We ran HSE06 on the neutral scandium self-interstitial in triclinic InScN2 (P1) (24-atom supercell, referenced to the pure elements) (remark: doubtful: it includes the strain energy of another functional's geometry) and found that its formation enthalpy is 2.53 eV. We ran r2SCAN+D3(BJ)-ATM on a neutral oxygen monovacancy in tetragonal AgSrO2 (P4/mmm) (32-atom supercell, referenced to the pure elements) and found that its formation enthalpy is 1.93 eV. We ran PBEsol on a neutral iridium antisite on the titanium site in orthorhombic Ir5Ti (Cmmm) (iridium-rich, 36 atoms/cell) (remark: doubtful) and found that its formation enthalpy is 0.27 eV. We ran PBEsol on neutral interstitial lithium in trigonal AlGa5In2P8 (P3m1) (48-atom supercell, referenced to the pure elements) and found that its formation enthalpy is 0.25 eV. We ran rev-vdW-DF2 on a neutral barium monovacancy in cubic Ba2As (Fm-3m) (arsenic-rich, 24 atoms/cell) (remark: doubtful: it includes the strain energy of another functional's geometry) and found that its formation enthalpy is -0.78 eV. We ran r2SCAN+D3(BJ) on a neutral O vacancy in BaP2O4H4 (P2/c) (44-atom cell, from the pure elements) and found that its formation enthalpy is 4.57 eV. We ran r2SCAN+rVV10 on a neutral tellurium monovacancy (site 3 of 7) in monoclinic Zn7CdSeTe7 (Pm) (32-atom supercell, referenced to the pure elements) and found that its formation enthalpy is 3.48 eV. When a neutral Ir-on-Al antisite in Ir4Ga3Al (P4/mmm) (32-atom cell, from the pure elements) is calculated with r2SCAN+SOC (remark: doubtful: it includes the strain energy of another functional's geometry), the formation enthalpy is 3.66 eV.